(11-20)-oriented Pb2SSe surface (R-3m, no. 166), 4.3 Å film by PBEsol → electron affinity χ 3.21 eV